Simulation summary

Task: estimate the mBJ result for RbTlGe2Te3 (P213, #198).
Answer: calculated mBJ band gap indirectness (E_dir − Eg) 0.06 eV